Computed values

H2 adsorbed on the clean Co(0001) surface, molecularly adsorbed at 1.19 per nm² / r2SCAN+rVV10 (remark: partly dissociated, with a bond stretched by over 18%; at best metastable, as a reacted form is lower in r2SCAN+rVV10) / shortest H_ads–Co_surf bond distance: 1.61 Å / largest Δr(H–H) upon adsorption: 0.136 Å